DFT results

formula	space group	case	theory	Hill-averaged shear modulus GH [GPa]	E_VRH [GPa]	elastic stiffness constant C11 [GPa]	elastic stiffness constant C12 [GPa]	elastic stiffness constant C13 [GPa]	elastic stiffness constant C33 [GPa]	experiment
cinnabar-type cadmium(II) telluride	-	on the lattice of HgTe	MACE-MPA-0+D3(BJ) (machine-learned potential)	17.10	45.81	63.41	30.24	42.16	82.59	unstrained CdTe (F-43m): shear modulus = 14.2 GPa, Young's modulus = 36.5 GPa (polycrystal, 298 K, hot-pressed Irtran)
rhombohedral NaGaSTe	R3m, no. 160	-	PET-MAD-S 1.6+D3(BJ) (machine-learned potential)	6.21	17.38	49.28	25.57	17.13	43.51	-